{"compound": "CdGa4Sb4S", "space_group": "Cm", "method": "r2SCAN+rVV10", "magnetic moment [Bohr magnetons per atom]": 0.00}
{"compound": "Cs2P2S6", "space_group": "Immm", "method": "rev-vdW-DF2", "magnetic moment [Bohr magnetons per atom]": 0.00}
{"compound": "Sc3Ir", "space_group": "Pnma", "method": "r2SCAN meta-GGA", "magnetic moment [Bohr magnetons per atom]": 0.00}
{"compound": "As2Se3", "space_group": "P21/c, No. 14", "method": "HSE06+D3", "magnetic moment [Bohr magnetons per atom]": 0.00}